{"formula": "rhombohedral Cd3Hg2SeTe4", "sg": "#160", "case": "(11-20) slab, 9.1 Å slab", "xc": "r2SCAN", "EA [eV]": 4.1}
{"formula": "Co5NiGa6 intermetallic", "case": "(010) thin film, approx. thickness: 12 Å, orientation: {110} (parent cubic basis), substitution: Fe for outermost Co", "xc": "mBEEF", "remark": "doubtful", "electron work function [eV]": 4.6}
{"formula": "monoclinic zinc gallium sulfide (ZnGa2S4)", "sg": "#8", "xc": "rev-vdW-DF2", "volume per atom [Å³ per atom]": 20}
{"formula": "scheelite-type PrAsO4", "case": "(001) slab, 5.7 Å slab", "xc": "PBEsol", "remark": "doubtful", "closest atom–atom distance [Å]": 1.691}
{"formula": "HfNb11", "sg": "Cmmm", "case": "(010) surface, 13.9 Å film", "xc": "HSE06", "theoretical energy gap [eV]": 0.0}
{"formula": "antiperovskite Mn4N", "sg": "#221", "case": "In substituting for Mn (In(Mn)) (12-fold site), substituted fraction x = 1/32", "xc": "optPBE-vdW", "DOS within ~0.4 eV of E_F [states/eV per atom]": 1.198, "electron spin polarization in an energy window around E_F [%]": 11.50, "M_tot per cell [μ_B]": 89.15, "max. atomic spin moment m_s [μ_B]": 3.639}
{"formula": "orthorhombic ordered CdS0.5Se0.5", "sg": "#59", "xc": "r²SCAN0", "theoretical maximum gap around the Fermi energy [eV]": 1.607, "theoretical occupied-unoccupied gap [eV]": 1.607}
{"formula": "alpha-Si3N4", "case": "Mn substituting for Si (Mn(Si)) (site 1 of 2), substituted fraction x = 1/24", "xc": "PBEsol+SOC", "M_tot per cell [μ_B]": 2.999, "max. atomic spin moment m_s [μ_B]": 2.603, "highest atom-resolved orbital moment m_L in absolute value [μ_B]": 0.026}